Computed values

InGa2As3 (space group I-4m2), +0.8% biaxial strain parallel to (001) by RPBE -> strain energy 0.867 meV atom⁻¹, ⟨σ_∥⟩ (tension positive) 0.643 GPa
Ta2Ag (space group P-3m1) by EAM (force field) (remark: doubtful: it relaxed to a cell whose proportions differ from the given one's by over 8%) -> VRH shear modulus G 49.61 GPa, Young's modulus (Voigt–Reuss–Hill average) 135.1 GPa, c11 240.3 GPa, c12 122.2 GPa, c13 111.3 GPa, c33 296.2 GPa